Q: What does r2SCAN give for an O vacancy with added N near the interface of amorphous La2O3 on amorphous HfO2 (0.5 Å into the amorphous HfO2 from interface 1) (remark: one site in one model; a metastable level in HSE06; includes a wider rearrangement of the stack; the same calculation in HSE06 missed its lab check)?
A: The transition level above valence band of amorphous La2O3 (+3/+2) is 1.53 eV, the transition level above valence band of amorphous La2O3 (+2/+1) is 0.55 eV and the transition level above valence band of amorphous La2O3 (+1/0) is 1.30 eV.